Calculated properties

crystal & space group & case & method & remark & substitution energy [eV] \\
\hline
AgCl & R-3m, No. 166 & substitutional S impurity at the Cl site (S(Cl)), +2.4% biaxial strain in the (111) plane, 1/16 doping & GGA-PBE & doubtful: it includes the strain energy of another functional's geometry & 1.2 \\
PdNiSi2 & P21/m & Au substituting for Pd, 1 in 8 & GGA-PBEsol & doubtful: it includes the strain energy of another functional's geometry & 1.4 \\
stishovite (SiO2) & - & substitutional N impurity at the O site (N(O)), on 1 of 16 sublattice sites & LDA & - & 4.9 \\
TiC & P63/mmc & N substituting for C, 1 in 16 & PET-OMat-S (machine-learned potential) & - & -2.6 \\
Ni3Co2Si10 & C2/m, No. 12 & substitutional Fe impurity at the Ni site (Fe(Ni)) (site 2 of 2), on 1 of 6 sublattice sites & SevenNet-l3i5 (machine-learned potential) & - & -0.5 \\
MgAgAs-type PtTiGe & - & substitutional Ir impurity at the Pt site (Ir(Pt)), on 1 of 8 sublattice sites & revPBE & doubtful: it includes the strain energy of another functional's geometry & 0.6 \\
MgZn2S3 & R3m & Al substituting for Zn (site 3 of 4), 1 in 16 & GGA-PBE & - & 0.9 \\
Be4Te3Se & P-43m & Bi substituting for Te, 1 in 12 & LDA & doubtful: it includes the strain energy of another functional's geometry & 2.3 \\
Mo3WSe2Te6 & P-6m2, No. 187 & substitutional P impurity at the Se site (P(Se)), on 1 of 6 sublattice sites & rev-vdW-DF2 & - & 0.9 \\
W2NbCN2 & P-6m2, No. 187 & substitutional Ta impurity at the W site (Ta(W)), biaxially strained by -2.4% in the ordered crystal's own (0001) plane, 1 out of 8 & r²SCAN & doubtful: it includes the strain energy of another functional's geometry & -1.6 \\
AlScO3 & R3c, No. 161 & substitutional Ga impurity at the Al site (Ga(Al)), on 1 of 8 sublattice sites & r²SCAN & - & 3.3 \\
C54-TiSi2 & - & substitutional As impurity at the Si site (As(Si)), +2.4% biaxial strain in the (001) plane, 1/24 doping & r²SCAN & doubtful: it includes the strain energy of another functional's geometry & -0.2 \\
WMoN2 & P3m1, No. 156 & substitutional In impurity at the W site (In(W)) (site 1 of 2), on 1 of 8 sublattice sites & PET-OMat-S (machine-learned potential) & - & 3.8 \\
CdK4As2 & R-3m, No. 166 & substitutional Sr impurity at the K site (Sr(K)) (10-fold site), on 1 of 16 sublattice sites & r²SCAN & - & -0.3 \\
NaHF2 & R-3m, No. 166 & substitutional Li impurity at the Na site (Li(Na)), on 1 of 8 sublattice sites & optB86b-vdW & doubtful: it includes the strain energy of another functional's geometry & -0.1 \\
Cs4Cl3Br & Pmmm, No. 47 & substitutional I impurity at the Br site (I(Br)), on 1 of 4 sublattice sites & LDA & - & 0.7 \\
C & - & substitutional B (B(C)) in a sheet, on 1 of 54 sublattice sites & r²SCAN+D3(BJ) & doubtful & 0.6 \\
MoCoNi3Si7 & R3m & Ge substituting for Si (site 5 of 7), 1 in 21 & GGA-PBEsol & doubtful: it relaxed to a cell whose proportions differ from the given one's by over 8% & 0.5 \\
NbTaLi2O6 & R3, No. 146 & substitutional W impurity at the Ta site (W(Ta)), on 1 of 4 sublattice sites & GGA-PBE & doubtful: it includes the strain energy of another functional's geometry & 3.2 \\
Hg2SeTe & R3m, No. 160 & substitutional Ga impurity at the Hg site (Ga(Hg)) (next to 3 Se and 1 Te), on 1 of 14 sublattice sites & GGA-PBEsol & - & -0.3 \\
Ga2Al2SiO8 & Cm & Zn substituting for Al (6-fold site), 1 in 4 & PBEsol+D3(BJ) & doubtful: it includes the strain energy of another functional's geometry & 6.1 \\
Al2CaGe2 & P-3m1, No. 164 & substitutional Zn impurity at the Al site (Zn(Al)), on 1 of 12 sublattice sites & PET-OMAD-S (machine-learned potential) & - & 0.3 \\
Ge3As4 & I-43d, No. 220 & substitutional Al impurity at the Ge site (Al(Ge)), on 1 of 12 sublattice sites & PBE+rVV10L & doubtful: it includes the strain energy of another functional's geometry & -0.3 \\
CuRb3O2 & P21/c, No. 14 & substitutional Ba impurity at the Rb site (Ba(Rb)) (site 2 of 3), on 1 of 12 sublattice sites & GGA-PBE & doubtful: it includes the strain energy of another functional's geometry & -0.5 \\